Task: estimate the HSE06 result for CuRhIrBa (11-20) (R3m) (4.3 Å thick layer) (remark: doubtful: it includes the strain energy of another functional's geometry).
Answer: specific surface energy 1.30 J/m^2

Task: estimate the HSE12s result for PtRhScY (110) (P4mm) (9.4 Å thick layer) (remark: doubtful: it includes the strain energy of another functional's geometry).
Answer: specific surface energy 1.19 J/m^2

Q: What does PBEsol give for the (110) surface of Fe2CoPd3 (P4/mmm) (7.5 Å film)?
A: The specific surface energy is 2.16 J/m^2.

Q: What does HSE06 give for PtCoZr₄ (101) (P4/mcc) (8.3 Å thick layer) (remark: doubtful: it includes the strain energy of another functional's geometry)?
A: The specific surface energy is 1.81 J/m^2.

Task: estimate the vdW-DF2 result for the (001) surface of Ti2Sn (I4/mmm) (4.5 Å film) (remark: doubtful: it includes the strain energy of another functional's geometry).
Answer: specific surface energy 2.38 J/m^2

Task: estimate the PBEsol result for AgW₇ (010) (Cmmm) (6.6 Å thick layer).
Answer: specific surface energy 3.20 J/m^2

Q: What does PET-OMAD-S (machine-learned potential) give for WZrO₄ (110) (I4₁/amd) (7.0 Å thick layer)?
A: The specific surface energy is 1.38 J/m^2.

Task: estimate the PBEsol result for RhCs₄O₄ (100) (I4/m) (4.3 Å thick layer) (remark: not the ground state).
Answer: specific surface energy 0.32 J/m^2

Q: What does PBEsol give for AgNi₂La₂ (101) (P4/mbm) (11.8 Å thick layer)?
A: The specific surface energy is 1.20 J/m^2.

Task: estimate the PBEsol result for Co₂Fe₆N (101) (I4/mmm) (12.3 Å thick layer).
Answer: specific surface energy 2.75 J/m^2

Q: What does HSE06 give for AlTi₄SiC₂ (11-20) (P-6m2) (7.6 Å thick layer) (remark: doubtful: it includes the strain energy of another functional's geometry)?
A: The specific surface energy is 2.63 J/m^2.

Q: What does LDA give for the (001) surface of Zr6N2O (Pnnm) (14.6 Å film) (remark: doubtful: it includes the strain energy of another functional's geometry)?
A: The specific surface energy is 2.44 J/m^2.

Q: What does optB88-vdW give for SnIrTe₄ (010) (C2/m) (4.1 Å thick layer) (remark: doubtful: it includes the strain energy of another functional's geometry)?
A: The specific surface energy is 0.61 J/m^2.

Q: What does CHGNet 0.3.0 (machine-learned potential) give for the (010) surface of HfMnO4 (P2/c) (15.4 Å film) (remark: not the ground state)?
A: The specific surface energy is 0.82 J/m^2.

Q: What does r2SCAN+SOC give for Au₅Pt (010) (Cmmm) (6.0 Å thick layer)?
A: The specific surface energy is 1.19 J/m^2.

Task: estimate the r2SCAN+SOC result for Ga₂PAs (010) (P2₁/m) (5.9 Å thick layer) (remark: doubtful: it includes the strain energy of another functional's geometry).
Answer: specific surface energy 0.90 J/m^2

Task: estimate the PBEsol result for CoSc₄ (101) (I4/m) (8.9 Å thick layer).
Answer: specific surface energy 1.63 J/m^2

Task: estimate the EAM (force field) result for Al₂AuTi₃ (100) (Cmmm) (3.9 Å thick layer).
Answer: specific surface energy 1.16 J/m^2

Task: estimate the rMS-RPBEl result for the (0001) surface of Y4Ir2Pd (R-3m) (15.6 Å film) (remark: doubtful: it includes the strain energy of another functional's geometry).
Answer: specific surface energy 0.88 J/m^2

Task: estimate the r2SCAN+D3(BJ) result for Al₃Cu₈ (100) (C2/m) (8.0 Å thick layer) (remark: doubtful: it includes the strain energy of another functional's geometry).
Answer: specific surface energy 2.37 J/m^2

Task: estimate the PET-OMAD-S (machine-learned potential) result for the (11-20) surface of YSc2Pd4Zn (R-3m) (4.6 Å film).
Answer: specific surface energy 1.12 J/m^2

Q: What does PBEsol give for the (100) surface of BaMgZnGa2 (I-4m2) (6.8 Å film)?
A: The specific surface energy is 0.88 J/m^2.

Q: What does HISS give for Y₆AsSb₅ (010) (C2/m) (19.3 Å thick layer) (remark: doubtful: it includes the strain energy of another functional's geometry)?
A: The specific surface energy is 1.13 J/m^2.

Task: estimate the r2SCAN+rVV10 result for Ga₂Ni₅Sb (100) (I4/mmm) (3.7 Å thick layer).
Answer: specific surface energy 1.71 J/m^2

Task: estimate the HSE03 result for In₂PdCa (001) (Cmcm) (3.9 Å thick layer) (remark: doubtful: it includes the strain energy of another functional's geometry).
Answer: specific surface energy 1.07 J/m^2

Task: estimate the PBEsol result for TiPrGe (100) (P4/nmm) (8.0 Å thick layer).
Answer: specific surface energy 1.36 J/m^2

Q: What does r2SCAN+rVV10 give for the (010) surface of MnGa2O4 (C2/m) (6.0 Å film) (remark: not the ground state; doubtful: it includes the strain energy of another functional's geometry)?
A: The specific surface energy is 1.23 J/m^2.

Q: What does PET-MAD-S 1.6 (machine-learned potential) give for Au₂Mg₄Ca (001) (P4₂/mnm) (11.1 Å thick layer)?
A: The specific surface energy is 0.94 J/m^2.

Task: estimate the PBEsol result for V₂HfCaO₈ (100) (I-4m2) (7.0 Å thick layer).
Answer: specific surface energy 0.46 J/m^2

Task: estimate the r²SCAN result for Sn₂TaTi₃ (10-10) (P-3m1) (16.1 Å thick layer).
Answer: specific surface energy 1.76 J/m^2

Task: estimate the HSE06 result for Sn₃Y₄La₂O₂ (101) (I4/mmm) (13.7 Å thick layer) (remark: doubtful: it includes the strain energy of another functional's geometry).
Answer: specific surface energy 0.97 J/m^2

Task: estimate the PBEsol result for RuTi₄ (11-20) (R-3m) (4.4 Å thick layer).
Answer: specific surface energy 2.16 J/m^2